## amorphous mixed oxide of indium, gallium and zinc in the atomic proportions 3:1:1, O atom (neighbours Ga at 1.94 Å (which has 4 O), Zn at 2.06 Å (4 O), In at 2.20 Å (5 O), In at 2.40 Å (5 O); 2.63 Å from the defect) at an O vacancy (charge +2; the missing O was bonded to 3 In; nearest metals In at 2.2 Å, In at 2.5 Å, In at 3.1 Å, Ga at 3.5 Å and In at 3.5 Å), 1 eV broadening applied, energy calibrant: measured ZnO peak
LAK with a full core hole on r2SCAN geometries results
remark: such values missed their lab check; a learned potential made the glass
oxygen K-edge photoabsorption onset (defined by σ reaching 0.25 Mb): 531.36 eV
centroid energy of the O K-edge absorption spectrum between 528 and 548 eV: 538.24 eV
photon energy of the 1st of 3 absorption maxima at the oxygen K edge: 534.1 eV
O K-edge NEXAFS peak energy (2nd peak out of 3): 538.4 eV
O K-edge photoabsorption peak location (no. 3 of 3): 541.6 eV

## amorphous In-Ga-Zn oxide (In:Ga:Zn = 2:1:1), O atom (neighbours Ga at 1.80 Å (which has 4 O), Zn at 2.07 Å (5 O), In at 2.12 Å (5 O)), defect-free, quenched sample 6, 1 eV broadening, energy scale calibrated to ZnO's measured peak
r2SCAN with half a core hole results
remark: such values missed their lab check; a learned potential made the glass
oxygen K-edge photoabsorption onset (defined by σ reaching 0.25 Mb): 531.76 eV
centroid energy of the O K-edge absorption spectrum between 528 and 548 eV: 538.55 eV
photon energy of the 1st of 2 absorption maxima at the oxygen K edge: 534.6 eV
O K-edge NEXAFS peak energy (2nd peak out of 2): 538.1 eV

## amorphous mixed oxide of indium, gallium and zinc in the atomic proportions 1:2:1, O atom (neighbours Ga at 1.75 Å (which has 3 O), Zn at 1.98 Å (4 O), In at 2.25 Å (6 O); 3.41 Å from the defect) at an O vacancy (charge +2; the missing O was bonded to 2 In and 1 Ga; nearest metals Ga at 2.4 Å, In at 2.4 Å, In at 2.4 Å, Zn at 3.0 Å and In at 3.6 Å), 1 eV broadening applied, energy calibrant: measured ZnO peak
r2SCAN with half a core hole results
remark: such values missed their lab check; a learned potential made the glass
oxygen K-edge photoabsorption onset (defined by σ reaching 0.25 Mb): 530.58 eV
centroid energy of the O K-edge absorption spectrum between 528 and 548 eV: 538.40 eV
photon energy of the 1st of 4 absorption maxima at the oxygen K edge: 534.7 eV
O K-edge NEXAFS peak energy (2nd peak out of 4): 537.8 eV
O K-edge photoabsorption peak location (no. 3 of 4): 539.7 eV
position of the 4th of 4 absorption peaks at the O K edge: 543.4 eV

## amorphous Ga-Zn mixed oxide with a molar Ga-to-Zn ratio of 2:1, O atom (neighbours Ga at 1.87 Å (which has 4 O), Ga at 1.89 Å (4 O), Ga at 2.15 Å (5 O)), defect-free, melt-quenched sample 5, broadened by 1 eV, energy scale aligned to the experimental peak of ZnO
r2SCAN with a full core hole results
remark: such values missed their lab check; a learned potential made the glass
oxygen K-edge photoabsorption onset (defined by σ reaching 0.25 Mb): 532.66 eV
centroid energy of the O K-edge absorption spectrum between 528 and 548 eV: 538.48 eV
photon energy of the 1st of 2 absorption maxima at the oxygen K edge: 534.5 eV
O K-edge NEXAFS peak energy (2nd peak out of 2): 538.0 eV

## amorphous In-Ga mixed oxide with a molar In-to-Ga ratio of 2:1, O atom (neighbours In at 2.06 Å (which has 5 O), In at 2.15 Å (6 O), In at 2.20 Å (6 O), In at 2.36 Å (6 O)), defect-free, melt-quenched sample 3, broadened by 1 eV, energy scale aligned to the experimental peak of ZnO
r2SCAN with half a core hole results
remark: such values missed their lab check; a learned potential made the glass
oxygen K-edge photoabsorption onset (defined by σ reaching 0.25 Mb): 531.20 eV
centroid energy of the O K-edge absorption spectrum between 528 and 548 eV: 538.37 eV
photon energy of the 1st of 3 absorption maxima at the oxygen K edge: 533.0 eV
O K-edge NEXAFS peak energy (2nd peak out of 3): 535.2 eV
O K-edge photoabsorption peak location (no. 3 of 3): 539.0 eV

## amorphous In-Ga oxide (In:Ga = 1:5), O atom (of a hydroxyl; neighbours Ga at 2.10 Å (which has 6 O), In at 2.13 Å (6 O), In at 2.33 Å (5 O); H at 0.980 Å; 0.98 Å from the defect) at interstitial H (charge +1; as a hydroxyl; nearest metals Ga at 2.3 Å, In at 2.4 Å, Ga at 2.5 Å, In at 2.7 Å and Ga at 2.8 Å), 1 eV broadening, energy scale calibrated to ZnO's measured peak
r2SCAN with a full core hole results
remark: such values missed their lab check; a learned potential made the glass
oxygen K-edge photoabsorption onset (defined by σ reaching 0.25 Mb): 533.40 eV
centroid energy of the O K-edge absorption spectrum between 528 and 548 eV: 539.52 eV
photon energy of the 1st of 3 absorption maxima at the oxygen K edge: 535.0 eV
O K-edge NEXAFS peak energy (2nd peak out of 3): 537.5 eV
O K-edge photoabsorption peak location (no. 3 of 3): 540.0 eV

## amorphous mixed oxide of indium, gallium and zinc in the atomic proportions 1:4:1, O atom (neighbours Ga at 1.85 Å (which has 4 O), Ga at 1.94 Å (4 O), In at 2.14 Å (5 O)), defect-free, melt-quenched sample 6, broadened by 1 eV, energy scale aligned to the experimental peak of ZnO
LAK with a full core hole on r2SCAN geometries results
remark: such values missed their lab check; a learned potential made the glass
oxygen K-edge photoabsorption onset (defined by σ reaching 0.25 Mb): 532.50 eV
centroid energy of the O K-edge absorption spectrum between 528 and 548 eV: 538.55 eV
photon energy of the 1st of 3 absorption maxima at the oxygen K edge: 534.3 eV
O K-edge NEXAFS peak energy (2nd peak out of 3): 537.0 eV
O K-edge photoabsorption peak location (no. 3 of 3): 542.2 eV

## amorphous In-Zn mixed oxide with a molar In-to-Zn ratio of 2:1, O atom (neighbours Zn at 2.02 Å (which has 4 O), In at 2.17 Å (5 O), In at 2.20 Å (5 O), In at 2.43 Å (6 O)), defect-free, melt-quenched sample 4, broadened by 1 eV, energy scale aligned to the experimental peak of ZnO
LAK with a full core hole on r2SCAN geometries results
remark: such values missed their lab check; a learned potential made the glass
oxygen K-edge photoabsorption onset (defined by σ reaching 0.25 Mb): 531.23 eV
centroid energy of the O K-edge absorption spectrum between 528 and 548 eV: 538.00 eV
photon energy of the 1st of 2 absorption maxima at the oxygen K edge: 532.9 eV
O K-edge NEXAFS peak energy (2nd peak out of 2): 537.5 eV